First-principles data

compound  symmetry  functional  result
monoclinic BaGa2HfCl8  No. 10  r2SCAN + spin-orbit coupling  valence-band spin-splitting energy 0.00 meV; k-linear spin-splitting coefficient of the valence band 0.00 eV Å; conduction-band spin splitting 0.00 meV; CB spin-splitting coefficient α 0.00 eV Å
triclinic C14H12O8S  No. 2  r2SCAN + spin-orbit coupling  valence-band spin-splitting energy 0.00 meV; k-linear spin-splitting coefficient of the valence band 0.00 eV Å; conduction-band spin splitting 0.00 meV; CB spin-splitting coefficient α 0.00 eV Å
triclinic Y2SiO4(CO3)  No. 2  r2SCAN + spin-orbit coupling  valence-band spin-splitting energy 0.00 meV; k-linear spin-splitting coefficient of the valence band 0.00 eV Å; conduction-band spin splitting 0.00 meV; CB spin-splitting coefficient α 0.00 eV Å
tetragonal Cu2GaAlS4  No. 121  r2SCAN + spin-orbit coupling  valence-band spin-splitting energy 0.00 meV; k-linear spin-splitting coefficient of the valence band 0.07 eV Å; conduction-band spin splitting 0.00 meV; CB spin-splitting coefficient α 0.06 eV Å
monoclinic LaAgSe2  No. 14  r2SCAN + spin-orbit coupling  valence-band spin-splitting energy 0.00 meV; k-linear spin-splitting coefficient of the valence band 0.00 eV Å; conduction-band spin splitting 0.00 meV; CB spin-splitting coefficient α 0.00 eV Å
trigonal RbPaV2O8  No. 164  r2SCAN + spin-orbit coupling  valence-band spin-splitting energy 0.00 meV; k-linear spin-splitting coefficient of the valence band 0.00 eV Å; conduction-band spin splitting 0.00 meV; CB spin-splitting coefficient α 0.00 eV Å
monoclinic TlYP2S6  No. 4  r2SCAN + spin-orbit coupling  valence-band spin-splitting energy 0.00 meV; k-linear spin-splitting coefficient of the valence band 0.06 eV Å; conduction-band spin splitting 0.00 meV
Tl3ThF7  Cmcm  r2SCAN + spin-orbit coupling  valence-band spin-splitting energy 0.00 meV; k-linear spin-splitting coefficient of the valence band 0.00 eV Å; conduction-band spin splitting 0.00 meV; CB spin-splitting coefficient α 0.00 eV Å
monoclinic TlSrO2Cl  No. 11  r2SCAN + spin-orbit coupling  valence-band spin-splitting energy 0.00 meV; k-linear spin-splitting coefficient of the valence band 0.00 eV Å; conduction-band spin splitting 0.00 meV; CB spin-splitting coefficient α 0.00 eV Å
triclinic C13H10BrNO  No. 2  r2SCAN + spin-orbit coupling  valence-band spin-splitting energy 0.00 meV; k-linear spin-splitting coefficient of the valence band 0.00 eV Å; conduction-band spin splitting 0.00 meV; CB spin-splitting coefficient α 0.00 eV Å
rhombohedral Li8CeSe6  No. 148  r2SCAN + spin-orbit coupling  valence-band spin-splitting energy 0.00 meV; k-linear spin-splitting coefficient of the valence band 0.00 eV Å; conduction-band spin splitting 0.00 meV; CB spin-splitting coefficient α 0.00 eV Å
orthorhombic RbTaV2O8  No. 62  r2SCAN + spin-orbit coupling  valence-band spin-splitting energy 0.00 meV; k-linear spin-splitting coefficient of the valence band 0.00 eV Å; conduction-band spin splitting 0.00 meV; CB spin-splitting coefficient α 0.00 eV Å
triclinic Y2W2O7(TeO3)2  No. 2  r2SCAN + spin-orbit coupling  valence-band spin-splitting energy 0.00 meV; k-linear spin-splitting coefficient of the valence band 0.00 eV Å; conduction-band spin splitting 0.00 meV; CB spin-splitting coefficient α 0.00 eV Å
triclinic LiGaMo2O8  No. 2  r2SCAN + spin-orbit coupling  valence-band spin-splitting energy 0.00 meV; k-linear spin-splitting coefficient of the valence band 0.00 eV Å; conduction-band spin splitting 0.00 meV; CB spin-splitting coefficient α 0.00 eV Å
orthorhombic HgZnI2  No. 67  r2SCAN + spin-orbit coupling  valence-band spin-splitting energy 0.00 meV; k-linear spin-splitting coefficient of the valence band 0.00 eV Å; conduction-band spin splitting 0.00 meV; CB spin-splitting coefficient α 0.00 eV Å
tetragonal Zr(HPO4)2  No. 110  r2SCAN + spin-orbit coupling  valence-band spin-splitting energy 0.00 meV; conduction-band spin splitting 0.00 meV